DFT results

Crystal & Symmetry & System & Method & Density of states within about 0.2 eV of the Fermi level [states/eV per atom] & Energy relative to the unstrained cell [meV/atom] & Shear stress [GPa] \\
\hline
Ti$_{2}$SiGe & Pmmm, no. 47 & +3.38% shear, axes [001] and [010] & DFT (LDA) & 0.558 & -1.647 & -0.800 \\